Computed values

Calculations on K2Mn3Te4 [#72] (T = 300 K) with r²SCAN+rVV10 yield a lattice thermal conductivity (κl) along [100] of 0.93 W/m-K, a κ_lat (b axis) of 0.96 W/m-K and a κph ∥ c of 0.61 W/m-K.
Calculations on holes in Ba3Bi2O6 [I4/mmm] with HSE06 with spin–orbit coupling yield a Seebeck coefficient (1e+18 cm⁻³ doping, 600 K) of 494 uV/K, a Seebeck coefficient (1e+19 cm⁻³ doping, 600 K) of 295 uV/K and a Seebeck coefficient (1e+20 cm⁻³ doping, 600 K) of 104 uV/K.
With r²SCAN, we obtain for V3Fe [#223] a root-mean-square displacement of V along one axis at 298 K of 0.065 Å and a root-mean-square displacement of Fe along one axis at 298 K of 0.062 Å.
With r²SCAN with spin–orbit coupling, we obtain for positive charge carriers (holes) in MgHgTe2 [#160] (remark: The undoped crystal's own electrons and holes change the coefficient by 10 μV/K or more up to 10¹⁸ per cm³ at 600 K and up to 10¹⁹ at 900 K, and the second set's often at heavier doping and lower temperature too. Those values, of which some even have their sign reversed, hang on the gap, and on giving electrons and holes the same relaxation time. r2SCAN usually makes a gap too narrow. HSE06 gives these bands a gap of 0.74 eV) a maximum PF/τ at 300 K with a Seebeck coefficient of at least 100 μV/K in magnitude of 5.4 ×10¹⁰ W/(m K² s).
With r²SCAN with spin–orbit coupling, we obtain for positive charge carriers (holes) in TiIrZnAl [#216] (remark: The undoped crystal's own electrons and holes change the coefficient by 10 μV/K or more up to 10¹⁹ per cm³ at 600 K and up to 10²⁰ at 900 K, and the second set's often at heavier doping and lower temperature too. Those values hang on the gap, and on giving electrons and holes the same relaxation time. HSE06 gives these bands a gap of 0.71 eV) a maximum PF/τ at 300 K with a Seebeck coefficient of at least 100 μV/K in magnitude of 23 ×10¹⁰ W/(m K² s).
With r²SCAN, we obtain for Ca2BiNbO6 [#36] (T = 300 K) a lattice heat conductivity of 1.2 W/m-K, an isotopically pure lattice thermal conductivity of 1.2 W/m-K, a lattice thermal conductivity at a crystallite size of 100 nm of 1.1 W/m-K, a phonon thermal diffusivity of 0.57 mm²/s, a volumetric specific heat at constant volume of 2.16 MJ/(m³ K) and a heat-capacity-weighted anharmonic phonon linewidth as a percentage of frequency of 6.8.
Calculations on Ca2YW2O8(AsO4) [#88] with r²SCAN yield a static εr of 13.4.
Calculations on Nd2Tc2O7 [#227] with r²SCAN and HSE06 yield an ε_inf of 5.35, an ionic dielectric constant ε_ion of 15.2, a RI of 2.31, a linear birefringence of 0.000, a below-bandgap Fresnel reflectance of 0.157 and an electronic polarizability volume of 20.2 Å³ per formula unit.
With r²SCAN, we obtain for MgBe2Se3 [#9] a lattice dilation term of the bandgap temperature coefficient at 300 K of 0.05 meV/K, a band gap shift due to zero-point lattice expansion of 16 meV and a lattice-expansion term of the band-gap renormalisation at 300 K of 25 meV.
Calculations on YRh4Ge6 [#121] with r²SCAN yield a Drude plasma frequency in the a direction of 3.5 eV and a ħω_p,c of 1.4 eV.
Calculations on half-Heusler TiRhSb with r²SCAN yield a frequency of the most intense Raman mode of 230 cm-1, an area percentage of the strongest Raman peak of 78, a scattering efficiency of the strongest Raman line of 7700 ×10⁻⁹ per cm per sr, a Raman scattering efficiency integrated over the whole spectrum of 9900 ×10⁻⁹ per cm per sr and an average electronic dielectric constant of 17.29.
With r²SCAN+U, we obtain for Ca5Cr3O12Cl [#173] (remark: without LO-TO splitting) a highest phonon wavenumber at q = 0 (without LO–TO splitting) of 944 cm-1.